V₄ZnGeC₂ (P-6m2, #187); PET-OMAD-S (machine-learned potential); elastic stiffness constant C44: 115.0 GPa; ν_VRH: 0.259; longitudinal wave speed c_L in a polycrystal: 6.679 km s⁻¹; S-wave velocity of the polycrystalline material: 3.811 km s⁻¹; Debye characteristic temperature from elastic data: 558.0 K
NaLiSc₂Te₄ (I-4, #82); PBEsol; direction-averaged hole mass m_h (harmonic mean): 2.671 m_0; Voigt–Reuss–Hill shear modulus: 3.61 GPa; Hill-averaged Young's modulus: 10.28 GPa; elastic stiffness constant C11: 30.07 GPa; elastic stiffness constant C12: 20.48 GPa
LaZn₄In (Cmmm, #65), on the lattice of LaCu4In; SOGGA; mean density of states in a window of roughly ±0.2 eV centred on E_F: 0.269 states/eV per atom
BaSiF₆ (Fm-3m, #225), +1.5% biaxial strain in the (001) plane; PET-MAD-S 1.6 (machine-learned potential); strain-induced change in total energy: 3.386 meV/atom; mean in-plane stress (negative in compression): 1.717 GPa
PbSnSSe (R3m, #160), +0.8% uniaxial strain along [1-100]; CHGNet 0.3.0 (machine-learned potential); lowest optical-branch frequency at the BZ center (negative for an imaginary mode): 15.79 cm-1
VNIBr₃ (P-1, #2), on the lattice of VNICl3; rVV10 (remark: without LO-TO splitting); highest Γ-point phonon frequency: 1015 cm-1
Ag₆Au₂TeSe₃ (R3, #146); HSE06; formation enthalpy: -0.2 eV/atom
RuO4 (I-42m), at 6 GPa; HSE06+D3; theoretical band gap: 3.3 eV